First-principles data

wurtzite aluminum nitride, Ta_Al defect, charge -1, spin 3/2, about Cs symmetry, nucleus: Al with 4 N at 1.82 to 1.90 Å, 3.21 Å from the atom with the most spin, mean of 2 alike
functional: HSE06
remark: sensitive to the k-mesh
²⁷Al quadrupolar coupling constant: -3.71 MHz
asymmetry parameter η: 0.73
spin-up minus spin-down electron count in the atom's Voronoi cell: 0.023 electrons
site-projected net spin of s character (PAW sphere): 0.006 electrons
N_p↑ − N_p↓ in the atom's PAW sphere: 0.008 electrons
atomic d spin population ρ_d (PAW sphere): 0.003 electrons

α-alumina, Mg_Al-Hf_Al pair, charge -1, spin 1/2, about C3 symmetry, nucleus: Al with 6 O at 1.82 to 2.00 Å, 2.9 Å from the atom with the most spin, mean of 3 alike
functional: HSE06
²⁷Al quadrupolar coupling constant: 4.07 MHz
asymmetry parameter η: 0.45
spin-up minus spin-down electron count in the atom's Voronoi cell: 0.003 electrons
site-projected net spin of s character (PAW sphere): 0.001 electrons
atomic d spin population ρ_d (PAW sphere): 0.001 electrons

monoclinic gallium oxide, Li_Ga-Al_Ga pair, charge 0, spin 1, on the Ga site with 4 O at a mean 1.84 Å and the Ga site with 6 O at a mean 2.00 Å, about C1 symmetry, nucleus: Al with 6 O at 1.88 to 1.99 Å, part of the defect, 3.65 Å from the atom with the most spin
functional: HSE06
²⁷Al quadrupolar coupling constant: 2.68 MHz
asymmetry parameter η: 0.62
spin-up minus spin-down electron count in the atom's Voronoi cell: -0.006 electrons
site-projected net spin of s character (PAW sphere): -0.002 electrons
N_p↑ − N_p↓ in the atom's PAW sphere: -0.004 electrons
atomic d spin population ρ_d (PAW sphere): -0.001 electrons

sinoite (disilicon dinitride oxide), B_Si-Al_Si pair, charge +1, spin 3/2, about C1 symmetry, nucleus: Al with 1 O at 1.67 Å and 3 N at 1.79 to 1.90 Å, part of the defect, 1.89 Å from the atom with the most spin
functional: DD-PBE0 on HSE06 geometries
²⁷Al quadrupolar coupling constant: -10.6 MHz
spin-up minus spin-down electron count in the atom's Voronoi cell: -0.003 electrons